Computed values

- 4H-SiC (P63mc), vanadium (V, which isn't a vacancy) on Si's site next to a vacancy of C, 4H polytype, charge -2, spin 1/2, on the hexagonal site of C and the quasi-cubic site of Si, about Cs symmetry, nucleus: V with 3 C at 2.12 to 2.26 Å and 3 Si at 2.49 to 2.59 Å, part of the defect and with the most spin: DD-PBE0 on HSE06 geometries local spin population from Voronoi analysis 1.096 electrons
- bixbyite yttrium oxide, Hf-on-Y substitution adjacent to a Zr-on-Y substitution, charge +1, spin 1/2, on the Y site with 6 O at a mean 2.28 Å and the Y site with 6 O at a mean 2.28 Å, about C1 symmetry, nucleus: Y with 6 O at 2.24 to 2.36 Å, 3.83 Å from the atom with the most spin: DD-PBE0 on HSE06 geometries local spin population from Voronoi analysis 0.084 electrons
- monoclinic hafnium oxide, Si-on-Hf substitution adjacent to a W-on-Hf substitution, charge +1, spin 1/2, about C1 symmetry, nucleus: W with 7 O at 1.91 to 2.22 Å, part of the defect and with the most spin: PBEsol on HSE06 geometries local spin population from Voronoi analysis 0.672 electrons
- ordered Hf0.5Zr0.5O2 (Pc, #7), Ag-on-Hf substitution, polar orthorhombic phase, Hf and Zr in alternate (001) planes, charge -2, spin 1/2, about C1 symmetry, nucleus: Ag with 5 O at 2.10 to 2.43 Å, part of the defect and with the most spin: r²SCAN on HSE06 geometries local spin population from Voronoi analysis 0.480 electrons
- rutile tin dioxide (P42/mnm, #136), Co-on-Sn substitution, charge +1, spin 1, about C2v symmetry, nucleus: Sn with 6 O at 2.03 to 2.28 Å, 3.92 Å from the atom with the most spin, mean of 2 alike: HSE06 (remark: the ground state is unsure) local spin population from Voronoi analysis -0.006 electrons, integrated s spin density inside the atomic PAW sphere -0.002 electrons, l = 1 component of the spin population in the atom's PAW sphere -0.005 electrons, d-projected spin magnetization within the atom's PAW sphere -0.003 electrons, f-orbital spin population in the atom's PAW sphere 0.001 electrons
- silicon, substitutional Au dopant adjacent to a substitutional Sn dopant, charge 0, spin 1/2, about Cs symmetry, nucleus: Si with 3 Si at 2.32 to 2.36 Å and 1 Au at 2.36 Å, 4.13 Å from the atom with the most spin: HSE06 local spin population from Voronoi analysis -0.004 electrons, integrated s spin density inside the atomic PAW sphere -0.003 electrons, l = 1 component of the spin population in the atom's PAW sphere -0.009 electrons, d-projected spin magnetization within the atom's PAW sphere 0.005 electrons
- germanium, Co at an interstitial site, at the measured lattice, charge +1, spin 1, about Td symmetry, nucleus: Ge with 4 Ge at 2.45 Å, 4.69 Å from the atom with the most spin, mean of 12 alike: PBEsol on HSE06 geometries local spin population from Voronoi analysis 0.011 electrons
- monoclinic zirconia, La-on-Zr substitution adjacent to a Ta-on-Zr substitution, charge +1, spin 1/2, about C1 symmetry, nucleus: Zr with 7 O at 2.03 to 2.27 Å, 2.27 Å from the atom with the most spin: DD-PBE0 on HSE06 geometries (remark: a lower, rearranged state exists) local spin population from Voronoi analysis -0.005 electrons